Simulation summary

Compound & Space group & Case & Method & Remark & Result \\
\hline
the gas-phase reaction InMe3(NCMe) → InMe3 + MeCN & - & NCMe: acetonitrile & PBE0-D3(BJ) & this method missed its lab check & bond dissociation energy at 298 K (as an enthalpy) 39.5 kJ mol⁻¹; ΔS of reaction at T = 298 K and p = 1 bar 128 J/(mol K) \\
ZrB2 & P6/mmm & H migration by the interstitial mechanism, at the highest saddle for diffusion in three dimensions, H next to 2 B & r2SCAN & - & nearest H–B separation 1.28 angstrom; d(H–nearest ideal B site) 1.04 angstrom; H jump distance 1.24 angstrom \\
Zn-Ge co-doped wurtzite AlN with 16.7% Zn and 16.7% Ge on the cation sites & - & stress-free, one quasi-random Al32Zn8Ge8N48 cell, single domain & r²SCAN+rVV10 & not checked against measurements & elastic tensor component C$_{11}$ 371 GPa; elastic tensor component C$_{12}$ 134 GPa; elastic tensor component C$_{13}$ 102 GPa; elastic tensor component C$_{33}$ 381 GPa; elastic tensor component C$_{44}$ 104 GPa \\
NiAl & Pm-3m & Zn on Al's site & RPBE + defect scattering theory & not checked against measurements & dρ_0/dc (c → 0) 0.401 μΩ cm per at.% \\
Zn-Ti co-doped wurtzite AlN with 16.7% Zn and 16.7% Ti on the cation sites & - & (0001) film at 0% biaxial strain, one quasi-random Al32Zn8Ti8N48 cell, single domain & LDA & not checked against measurements & elastic tensor component C$_{11}$ 336 GPa; elastic tensor component C$_{12}$ 149 GPa; elastic tensor component C$_{13}$ 130 GPa; elastic tensor component C$_{33}$ 286 GPa; elastic tensor component C$_{44}$ 92 GPa \\
bare TiN(100) & - & reaction Ru(PhEt)(Et-chd) → Ru(PhEt)* + Et-chd* (Ru(PhEt)(Et-chd) = (1-ethyl-1,4-cyclohexadiene)(ethylbenzene)ruthenium) at a full inhibitor layer of butanal (bound by butanal → C4H7O* + ½ H2; 5.6 per nm²), less one molecule per cell,, 1.78 nm² cell, gas at 10 Pa & transition-state theory on r²SCAN+rVV10 & not checked against measurements; a structure isn't fully relaxed; from a constrained structure, not a true saddle; with estimated vibrations & base-10 logarithm of the Arrhenius A factor for reaction from the adsorbed precursor state in s⁻¹ at 250 °C 13.9; lg(k/s⁻¹) for the reaction starting from the adsorbed state, 250 °C -33.9 \\
6-atom Pd cluster on the Co(0001) surface & - & lowest heaped or upright form & RPBE & - & r$_{min}$(Pd-Pd) within the cluster 2.72 angstrom; closest contact with a surface Co atom 2.52 angstrom; sum of the Bader charges of the cluster atoms -0.95 e; total Hirshfeld spin moment of the cluster 1.6 Bohr magnetons; cluster adhesion energy referenced to the unrelaxed gas-phase cluster in its supported shape (positive means bound) 9.05 eV \\
reaction intermediate for cleavage of the Ti–O bond in Ti(OH)$_{3}$-OTi(OH)$_{3}$ (TiO$_{2}$ cluster model) by H$_{2}$SO$_{4}$ in aqueous solution & - & 3 further explicit waters, etchant at 1 mol/L, its parts already together, a path on which the metal first binds the new group; at this point: with the bond whole and a new group other than water on the metal & B3LYP-D4/C-PCM & - & interatomic distance r(Ti-O) for the bond to the departing group 2.040 angstrom \\
gaseous tris(acetylacetonato)gallium (Ga(acac)3) & - & C atom (bonded to H and 2 C; one of 3 alike), isolated molecule & r²SCAN on r²SCAN+rVV10 geometries & - & Bader atomic charge q(C) in the electronic ground state 0.01 e; Bader atomic charge q(C) in the core-hole final state, hole charge counted -1.27 e \\
gas-phase dissociation SiF3(OtBu) → SiF3 + OtBu & - & - & ωB97M-V//ωB97X-D3(BJ) & not checked against measurements & dissociation energy at 0 K 5.54 eV \\
clean amorphous Al$_{2}$O$_{3}$ with adsorbed H$_{2}$S & - & coverage 0.90 per nm², intact & RPBE-D3//r²SCAN+rVV10 & not checked against measurements; one small patch, and a learned potential made the glass; at best metastable, as a reacted form is lower in r2SCAN+rVV10 & E$_{ads}$ (negative for stable adsorption) -0.81 eV \\
Ru(0001) with a quarter monolayer of atomic oxygen adsorbed at hcp hollows in a (2×2) arrangement & - & C atom (in C2H6N; bonded to 3 H and N; C-N 1.46 Å) of the adsorbed product of the step Hf(NMe2)4 → Hf(NMe2)3* + NMe2*, coverage 0.99 per nm² & r²SCAN ΔSCF on r²SCAN+rVV10 geometries & not checked against measurements; the product may have lower forms & vacuum-referenced C 1s binding-energy shift (work function of the adsorbate-free surface added) vs. C bonded to 3 H and N in gas-phase tetrakis(dimethylamino)hafnium -0.45 eV; initial-state C 1s binding-energy shift vs. C bound to 3 H and N in gas-phase TDMAH, after adding the adsorbate-free substrate's work function 2.20 eV; final-state (screening) part of the C 1s shift (relative to C bonded to 3 H and N in gaseous Hf(NMe2)4, after adding the adsorbate-free surface's work function) -2.65 eV \\
Ru(CO)$_{4}$/RuSi(110) (CsCl-type, Ru/Si-terminated) & - & - & optB88-vdW//rev-vdW-DF2 & the same calculation in rev-vdW-DF2 missed its lab check on binding energies & G$_{ads}$ (harmonic), 10 Pa, 200 °C -1.83 eV; G$_{ads}$ (harmonic), 10 Pa, 300 °C -1.54 eV; G$_{ads}$ (harmonic), 10 Pa, 400 °C -1.26 eV \\
aqueous-phase C$_{3}$H$_{5}$NO$_{3}$²⁻ & - & singlet; ligand, in any protonation state: L-serinate & B3LYP-D4/C-PCM with no outer waters & - & highest harmonic frequency 3538 cm^-1 \\
a-SiO$_{2}$ (4.1 OH/nm²) & - & TaCl5 adsorbed on a full inhibitor layer of (dimethylamino)trimethylsilane (bound by SiMe3(NMe2) + H* → SiC3H9* + C2H7N; 2.8 per nm²), 1.45 nm² cell & transition-state theory on HSE06-D3(BJ)//r²SCAN+rVV10 & not checked against measurements; one patch of a glass that a learned potential made; the slab has a lower form; with estimated vibrations & log10 k$_{des}$ (k$_{des}$ in s⁻¹) for desorption of the intact molecule at 250 °C 11.4; log10 k$_{des}$ (k$_{des}$ in s⁻¹) for desorption of the intact molecule at 400 °C 12.6 \\
Si–Cl bond scission in Si(OH)$_{3}$-Cl by F⁻(aq) & - & 3 further explicit waters, etchant at 1 mol/L, associative path & ωB97M-V/SMD//B3LYP-D4 & this method missed its lab check & gas-phase electronic component of the free-energy barrier at 25 °C -135.7 kJ mol⁻¹; solvation part of ΔG$_{act}$ (continuum model, T = 25 °C) 84.0 kJ mol⁻¹; vibrational zero-point term in the activation Gibbs energy at T = 25 °C 15.6 kJ mol⁻¹; thermal enthalpy contribution to the Gibbs free energy of activation at 25 °C -5.3 kJ mol⁻¹; entropic contribution (−TΔS‡) to the Gibbs free energy of activation at 25 °C 65.5 kJ mol⁻¹ \\
reaction Mo(CH2CHCH2)Cp(CO)2* → Mo(CH2CHCH)Cp(CO)2* + H* on Mo(110) precovered with 4.6 H per nm² & - & 1.75 nm² cell & harmonic transition-state theory on RPBE//rev-vdW-DF2 & a bond is so stretched that an adsorbate may be little more than its pieces; an adsorbed state may be short-lived; may be too fast, as any rise to the separated fragments isn't counted & log₁₀ of the forward rate constant k$_{f}$ (s⁻¹) at 200 °C 7.5; log₁₀ of the forward rate constant k$_{f}$ (s⁻¹) at 300 °C 8.5; log₁₀ of the forward rate constant k$_{f}$ (s⁻¹) at 400 °C 9.2 \\
gas-phase reaction SnH3(tBu) → SnH3 + tBu & - & - & PBE0-D3(BJ) & - & Sn-C bond length to the leaving ligand in the reactant 2.176 angstrom; overall Wiberg-Mayer bond order between the leaving ligand and the rest of the complex 0.85; inverse compliance constant of the breaking bond 189 N/m; net Bader charge on the leaving group in the reactant -0.32 e; electronic dissociation energy to unrelaxed fragments 276 kJ mol⁻¹ \\
Ni$_{12}$BaB$_{6}$ & R$\bar{3}$m & r2SCAN structure & PBEsol & - & product of bulk resistivity and electron mean free path for current along a, with constant mean free path 14.9 ×10⁻¹⁶ Ω m²; ρ₀λ product along c (constant mean free path approximation) 17.5 ×10⁻¹⁶ Ω m²; ρ·λ (constant-MFP model, with ρ taken as 3/Tr σ) 15.7 ×10⁻¹⁶ Ω m² \\
reaction Co(acac)* → Co(CH3C(O)CHC(CH2)O)* + H* on Co/Si-terminated CoSi(100) & - & acac: acetylacetonate & RPBE//rev-vdW-DF2 & this method puts whole depositions too far uphill & reaction energy with each species adsorbed separately 0.17 eV \\
electron-impact dissociative attachment of SiHCl$_{2}$ gas forming SiHCl and Cl⁻ & - & - & PBE0-D3(BJ)//ωB97X-D3(BJ) & not checked against measurements & 0 K thermochemical threshold energy 0.01 eV \\
neutral B atom interacting with a neutral Se atom in vacuum & - & lowest electronic state found, classical scattering by the repulsive part of the potential, by centre-of-mass energy & scalar-relativistic Hartree-Fock & not checked against measurements & transport cross section at 100 eV 2.28 Å²; transport cross section at 300 eV 1.20 Å²; transport cross section at 1000 eV 0.535 Å²; transport cross section at 3000 eV 0.214 Å² \\
Si–O bond cleavage in SiF$_{3}$-OSiH$_{3}$ (SiO$_{2}$ cluster model) by HF with HCl in aqueous solution & - & 3 further explicit waters, etchant at 1 mol/L, its parts already together, associative path & ωB97M-V/C-PCM//B3LYP-D4 & this method missed its lab check & ΔG‡ at 25 °C (maximum rise in G from the reactants or any prior minimum) 62.2 kJ mol⁻¹; log10 of the reaction rate per bond in 1/s from the Eyring equation at 25 °C with the preassociated etchant complex at 1 M 1.9 \\
surface-bound H atom on a slab of Al$_{3}$Sc(111) with Al and Sc in the top layer & - & 1.1 H atoms/nm², most stable site & rev-vdW-DF2 & - & Δz of H from the topmost clean-surface atoms (positive outward) 0.76 angstrom; shortest d(H–Al) 1.89 angstrom; shortest d(H–Sc) 2.03 angstrom; Bader charge on H -0.86 e \\
HfZrO4 & Pc & Sb on Hf's site, polar orthorhombic phase, Hf and Zr in alternate (001) planes, charge -2, spin 1/2, about C1 symmetry, nucleus: Sb with 5 O at 2.04 to 2.45 Å, part of the defect, 3.32 Å from the atom with the most spin & HSE06 & this charge is never the stable one; a lower, rearranged state exists & ¹²¹Sb NQCC 231 MHz; nuclear quadrupole coupling asymmetry η 0.61; Voronoi atomic spin population ρ 0.056 electrons; integrated s spin density inside the atomic PAW sphere 0.008 electrons; p-orbital spin population in the atom's PAW sphere 0.023 electrons; d-projected spin magnetization within the atom's PAW sphere 0.005 electrons \\
gaseous WF2 & - & name: tungsten difluoride & r²SCAN-D4//ωB97X-D3(BJ) & a ground state's spin is unsure & electronic energy of the S = 2 state relative to the S = 1 state -0.09 eV \\
monoclinic HfO$_{2}$ & - & Hf-site B ($\mathrm{B_{Hf}}$), charge 0, spin 1/2, about C1 symmetry, nucleus: Hf with 7 O at 2.03 to 2.25 Å, 4.22 Å from the atom with the most spin & r²SCAN on HSE06 geometries & the isotropic part lacks core polarization & ¹⁷⁷Hf isotropic hyperfine parameter a$_{iso}$ 29.2 MHz; ¹⁷⁷Hf anisotropic hyperfine parameter b (A∥ = a + 2b) 5.20 MHz \\
the gas-phase dissociative electron attachment e⁻ + RuHF2 → RuF2 + H⁻ & - & - & r²SCAN-D4//ωB97X-D3(BJ) & not checked against measurements & 0 K thermochemical threshold energy 1.80 eV \\
polar orthorhombic (Pca21) ZrO$_{2}$ with Lu on 6.25% of the cation sites and Ta on 6.25% of the cation sites & - & stress-free, one quasi-random Zr28Lu2Ta2O64 cell, single domain, axis 1 the long one and 3 along the polarization as counted from fluorite & LDA & not checked against measurements & elastic tensor component C$_{44}$ 86 GPa; elastic tensor component C$_{55}$ 93 GPa; elastic tensor component C$_{66}$ 130 GPa \\
electron-impact dissociative attachment of SiF$_{2}$Br$_{2}$ gas forming SiFBr$_{2}$ and F⁻ & - & - & B2GP-PLYP-D3(BJ)//ωB97X-D3(BJ) & not checked against measurements & 0 K thermochemical threshold energy 3.19 eV \\
reaction chain-C6* → CCCC* + C2* on Si-terminated C54-TiSi2(111) & - & chain-C6: a chain of bare carbon atoms & harmonic transition-state theory on RPBE//rev-vdW-DF2 & the surface itself rearranges & log₁₀ of the forward rate constant k$_{f}$ (s⁻¹) at 200 °C 1.7; log₁₀ of the forward rate constant k$_{f}$ (s⁻¹) at 300 °C 3.8; log₁₀ of the forward rate constant k$_{f}$ (s⁻¹) at 400 °C 5.3; log10 of the reverse rate constant in s⁻¹ at 300 °C, per site at unit coverages 8.8 \\
monoclinic HfO2(010) between Mo(110) electrodes & - & model's 4 Hf atoms bonded to five O in the monoclinic HfO2(010) in a stack & PBEsol on r²SCAN geometries & atoms' shifts narrowly missed their lab check; one small model of the interface; the shift's zero is unsure by a few tenths of an eV; the frozen core made Hf's shifts 21% too large in test molecules & mean ΔE$_{B}$(Hf 4f) (initial state, relative to mean E$_{B}$ at 3–5.5 Å from the metal in monoclinic HfO$_{2}$(010)) -0.13 eV; minimum initial-state (IS) core-level shift ΔE$_{IS}$ of Hf 4f, with the mean binding energy 3 to 5.5 Å away from the metal in monoclinic HfO$_{2}$(010) taken as zero -0.21 eV; maximum initial-state (IS) Hf 4f core-level binding-energy shift, with zero at the mean line 3–5.5 Å into the monoclinic HfO$_{2}$(010) from the metal -0.09 eV \\